Compound, Space group, Case, Theory, Remark, Result
CaTaPd6, "P4/mmm, tetragonal", "Cu_Pd (next to 4 Ca and 8 Pd), 1 in every 24 substituted", r²SCAN+SOC, doubtful: it includes the strain energy of another functional's geometry, substitution energy 0.79 eV
(11-20)-oriented Rh3Sn4 surface, "R-3m, rhombohedral", slab thickness = 10.2 Å, PET-OMAD-S (machine-learned potential), -, surface energy 1.20 J m⁻²
Mg4Cd4S4Te3Se, I4/mmm, -, HSE06, -, calculated electronic band gap 0.00 eV
Mg3RuPd2Ge3, "P-62m, hexagonal", -, HISS, -, calculated electronic band gap 0.00 eV
(10-11)-oriented Au4Zn surface, "R-3m, rhombohedral", slab thickness = 10.0 Å, PBEsol, -, calculated electronic band gap 0.00 eV
Cu2HgSiS4, Pmn21, "Te substituting for Hg, 1 in 4", r²SCAN+rVV10, -, substitution energy 2.15 eV
La5TlSeS3, "Cm, monoclinic", -, BLYP, -, calculated electronic band gap 0.00 eV
stannite Cu2HgSiTe4, I-42m, "(100) surface, 6.1 Å film", LDA, -, electron affinity χ 4.16 eV
YBiO2I2, "P4mm, tetragonal", "neutral Bi_i, supercell size: 24 atoms, reference: pure elements", rVV10, -, energy of formation 4.34 eV
Y8GeP3Te4, R-3m, "neutral Te interstitial, 32-atom cell", r2SCAN, -, DOS near E_F (about ±0.4 eV) 0.322 states/eV per atom
In4AlPSb4, "Cm, monoclinic", "Sn_In (site 2 of 4), 1 in every 12 substituted", GAM, -, substitution energy 0.50 eV
CrNi7, P-6m2, "Co substituting for Ni (site 3 of 3), 1 in 21", r2SCAN, -, DOS near E_F (about ±0.4 eV) 1.267 states/eV per atom; spin polarization P close to the Fermi level -29.60 %; total magnetization of the cell 22.12 μ_B; largest single-site spin moment (m_max) 2.647 μ_B
VPd5As, "P4/mmm, tetragonal", -, PBEsol+DMFT, -, maximum long-time d-shell magnetic moment in the paramagnetic phase 2.336 μ_B; largest instantaneous d-shell moment m_inst 2.742 μ_B
Pb3SnS3Se, "Cm, monoclinic", "neutral Se_Sn (next to 3 S and 3 Se), supercell size: 48 atoms, reference: pure elements", optB88-vdW, -, energy of formation 2.00 eV
(100)-oriented CdHgZnS3 surface, "P21, monoclinic", slab thickness = 6.0 Å, SevenNet-0 (machine-learned potential), -, surface energy 0.27 J m⁻²
Sc6RuP2, P31m, -, r2SCAN, -, a 7.194 Å; unit cell dimension c 3.862 Å
Hf4Ni7PdSn4, P-43m, -, PBEsol, -, polycrystalline longitudinal sound velocity 4.546 km s⁻¹; v_t (polycrystal) 2.124 km s⁻¹; Debye temperature (elastic) 287.2 K
Al5As2Sb3, "Cm, monoclinic", "Sn_Sb (site 2 of 2), 1 in every 9 substituted", CAM-B3LYP, doubtful: the cell isn't fully relaxed, calculated maximum gap around the Fermi energy 1.318 eV; calculated HOMO-LUMO gap 0.000 eV; total magnetization of the cell 0.500 μ_B; largest single-site spin moment (m_max) 0.102 μ_B
(100)-oriented NaO2Cl surface, "C2/c, monoclinic", slab thickness = 5.8 Å, HSE12, -, calculated electronic band gap 5.48 eV
(11-20)-oriented Ti4AuZnC2 surface, "P-6m2, hexagonal", slab thickness = 4.5 Å, HSE06, doubtful: it includes the strain energy of another functional's geometry, surface energy 2.28 J m⁻²
Ta10W, C2/m, "(100) surface, 17.5 Å film", PBEsol, -, surface energy 2.99 J m⁻²
(110)-oriented Ti4CuGa5 surface, "P4/m, tetragonal", slab thickness = 13.1 Å, r²SCAN+D3(BJ)-ATM, -, surface energy 2.37 J m⁻²
NiCuAl, Cmcm, "(001) surface, 9.5 Å film", HSE06, doubtful: it includes the strain energy of another functional's geometry, surface energy 1.94 J m⁻²
(11-20)-oriented IrRh2CoAl4 surface, "R-3m, rhombohedral", slab thickness = 6.2 Å, HSE06, -, calculated electronic band gap 0.00 eV